crystal	space group	functional	result
Cu5Sn	C2/m	r2SCAN	nearest neighbours (Cu–Cu) 2.50 Å; nearest neighbours (Cu–Sn) 2.64 Å
LaAuBi2 intermetallic	I4/mmm, no. 139	r2SCAN+rVV10	nearest neighbours (Au–Bi) 2.96 Å; nearest neighbours (Bi–Bi) 3.30 Å; nearest neighbours (La–Bi) 3.35 Å
Y2CoSi2	C2/m	r2SCAN	nearest neighbours (Co–Si) 2.33 Å; nearest neighbours (Y–Si) 2.88 Å
Li2TlTmCl6	R-3	r2SCAN+rVV10	nearest neighbours (Li–Cl) 2.52 Å; nearest neighbours (Tm–Cl) 2.59 Å; nearest neighbours (Tl–Cl) 3.18 Å
Zr2AgZn	P4/mmm	r2SCAN	nearest neighbours (Zr–Zn) 2.88 Å; nearest neighbours (Zr–Ag) 3.03 Å
Sr4Pd3P	Pmm2	r2SCAN	nearest neighbours (Pd–P) 2.46 Å; nearest neighbours (Pd–Pd) 2.77 Å; nearest neighbours (Sr–Pd) 2.99 Å; nearest neighbours (Sr–P) 3.06 Å
K2Tl(HF2)F4	P-1, no. 2	r2SCAN	nearest neighbours (H–F) 1.13 Å; nearest neighbours (Tl–F) 2.11 Å; nearest neighbours (K–F) 2.59 Å
cesium bismuth zinc chloride CsBiZn2Cl8	R-3, no. 148	r2SCAN+rVV10	nearest neighbours (Zn–Cl) 2.18 Å; nearest neighbours (Bi–Cl) 2.72 Å; nearest neighbours (Cs–Cl) 3.68 Å
Ni2Pt5Cu2 intermetallic	C2/m, no. 12	r2SCAN	nearest neighbours (Ni–Pt) 2.63 Å; nearest neighbours (Pt–Cu) 2.66 Å; nearest neighbours (Pt–Pt) 2.66 Å
Sr2Pd3In intermetallic	R-3m, no. 166	r2SCAN	nearest neighbours (Pd–In) 2.77 Å; nearest neighbours (Sr–Pd) 3.20 Å
AcPtH2	R-3m	r2SCAN	nearest neighbours (Pt–H) 1.65 Å; nearest neighbours (Ac–H) 2.65 Å
Sr2Mg12Au7	P-6	r2SCAN	nearest neighbours (Mg–Au) 2.67 Å; nearest neighbours (Sr–Au) 3.38 Å
Rb2SrCuF6	I4/mmm	r2SCAN	nearest neighbours (Cu–F) 1.89 Å; nearest neighbours (Sr–F) 2.35 Å; nearest neighbours (Rb–F) 3.08 Å
RbK2Ag3Bi2 intermetallic	R-3m, no. 166	r2SCAN+rVV10	nearest neighbours (Ag–Bi) 2.80 Å; nearest neighbours (K–Bi) 3.57 Å; nearest neighbours (Rb–Bi) 3.94 Å
Li2AmO3	Cmmm	r2SCAN	nearest neighbours (Li–O) 1.90 Å; nearest neighbours (Am–O) 2.21 Å
Ta3Te2Se4	P3m1, no. 156	r2SCAN+rVV10	nearest neighbours (Ta–Se) 2.61 Å; nearest neighbours (Ta–Te) 2.77 Å
Mg2Cu2Ga3 intermetallic	C2/m, no. 12	r2SCAN	nearest neighbours (Cu–Ga) 2.43 Å; nearest neighbours (Mg–Cu) 2.70 Å
ordered Na0.75Li0.25At	Cmmm, no. 65	r2SCAN+rVV10	nearest neighbours (Li–At) 3.17 Å; nearest neighbours (Na–At) 3.25 Å
Ni5CuGa6 intermetallic	Cmmm, no. 65	r2SCAN	nearest neighbours (Ni–Ga) 2.46 Å; nearest neighbours (Cu–Ga) 2.52 Å
Zr2BSe	R-3m	r2SCAN	nearest neighbours (Zr–B) 2.43 Å; nearest neighbours (Zr–Se) 2.81 Å
V2Al3 intermetallic	C2/m, no. 12	r2SCAN	nearest neighbours (V–V) 2.52 Å; nearest neighbours (V–Al) 2.57 Å
TaP4S5Cl5	P-1	r2SCAN+rVV10	nearest neighbours (P–S) 1.99 Å; nearest neighbours (Ta–Cl) 2.28 Å
Tl(HF)2(AsF6)	C2/m	r2SCAN	nearest neighbours (H–F) 0.95 Å; nearest neighbours (As–F) 1.74 Å; nearest neighbours (Tl–F) 2.91 Å
AgBiO3 (silver bismuthate)	Cmmm, no. 65	r2SCAN	nearest neighbours (Ag–O) 2.02 Å; nearest neighbours (Bi–O) 2.22 Å